V4AuAsN2 (No. 187), (11-20) surface, thickness t = 6.0 Å / r2SCAN meta-GGA / WF 4.33 eV
Y6PdBi2 (P-62m), (10-10) surface, 7.2 Å film / HSE06 hybrid DFT / WF 3.02 eV
gadolinium lanthanum oxide GdLa2O3, (10-10) slab, thickness ≈ 9 Å, indices referred to the ordered cell, Y substituted for the outermost La / HSEsol (remark: doubtful: this k-mesh is coarse for a metal) / WF 3.47 eV
intermetallic Mn2Pt6Ni (No. 69), (001) surface, thickness t = 5.8 Å / DFT (PBEsol) (remark: not the ground state) / WF 5.29 eV
intermetallic Ti2Mo3 (No. 166), (11-20) surface, thickness t = 13.2 Å / BEEF-vdW / WF 4.71 eV
intermetallic LaPtGa3 (No. 107), (100) surface, thickness t = 10.8 Å / BEEF-vdW / WF 4.16 eV
intermetallic Au8Zn2Sn (No. 12), (100) surface, thickness t = 14.1 Å / DFT (PBEsol) / WF 4.78 eV
copper indium antimonide CuIn2Sb2 (No. 14), (001) surface, thickness t = 8.4 Å / rev-vdW-DF2 / WF 4.18 eV
CoTe2 (C2/m), (110) surface, 10.0 Å film / HSE06 hybrid DFT / WF 4.90 eV
intermetallic Ba6IrPt (No. 148), (11-20) surface, thickness t = 7.6 Å / DFT (PBEsol) / WF 2.23 eV
SrPt2SnAs (P21/m), (010) surface, 8.9 Å film / HSE06 hybrid DFT / WF 4.08 eV
intermetallic Ti7Nb3, (100) slab, with a thickness of about 13 Å, orientation given in the ordered crystal's own axes / r2SCAN meta-GGA / WF 3.60 eV
calcium iridium cobalt silicide CaIrCoSi2 (No. 119), (100) surface, thickness t = 7.9 Å / DFT (PBEsol) / WF 4.24 eV
intermetallic SrAu2Al2, (100) slab, thickness ≈ 9 Å, indices referred to the ordered cell, In substituted for the outermost Al / HSE06 hybrid DFT / WF 3.93 eV
strontium antimonide SrSb2 (No. 11), (110) surface, thickness t = 12.7 Å / HSE06 hybrid DFT / WF 4.31 eV
zirconium germanide ZrGe (No. 62), (001) surface, thickness t = 13.4 Å / TASK / WF 3.17 eV
Hf2VS4Se2 (No. 12), isolated sheet, number of layers: 2 / r2SCAN+rVV10 / WF 6.09 eV
intermetallic BaMgAgGa (No. 160), (11-20) surface, thickness t = 4.7 Å / HSE03+SOC / WF 3.04 eV
intermetallic Hf2Zn3 (No. 63), (001) surface, thickness t = 8.4 Å / HSE06 hybrid DFT / WF 4.34 eV
BaCaSb (P4/nmm), (100) surface, 12.3 Å film / DFT-LDA / WF 2.79 eV
NiAs-type CoSb, (11-20) surface, thickness t = 9.6 Å / r2SCAN+rVV10 / WF 4.89 eV
intermetallic ThAu2In, (110) slab, ≈12 Å thick, Au → Hg substitution at the outermost Au sites / HSE06 hybrid DFT / WF 3.96 eV
Y3ScIn4 (P4/mmm), (110) surface, 10.3 Å film / r2SCAN meta-GGA / WF 3.63 eV
intermetallic BaCa2Sn (No. 63), (001) surface, thickness t = 9.0 Å / r2SCAN meta-GGA / WF 2.41 eV
SrGaP (Pnma), (001) surface, 8.7 Å film / r2SCAN+rVV10 (remark: doubtful) / WF 3.65 eV
intermetallic CoSn2 (No. 140), (100) surface, thickness t = 12.6 Å / r2SCAN meta-GGA / WF 4.37 eV
MnPt2Zn8 (Immm), (001) surface, 10.5 Å film / HISS (remark: not the ground state) / WF 4.37 eV
intermetallic Ag4CuZn5 (No. 123), (101) surface, thickness t = 11.5 Å / r2SCAN+SOC / WF 4.29 eV
intermetallic Sc5Zn4Al (No. 123), (101) surface, thickness t = 9.7 Å / DFT (PBEsol) / WF 3.65 eV
La2FeCoCGe2 (No. 8), (010) surface, thickness t = 8.0 Å / DFT (PBEsol) / WF 3.84 eV
intermetallic ZrRhCuIn, (110) slab, thickness ≈ 9 Å / DFT (PBEsol) / WF 4.04 eV
intermetallic RuRh8 (No. 139), (100) surface, thickness t = 8.0 Å / DFT (PBEsol) / WF 4.58 eV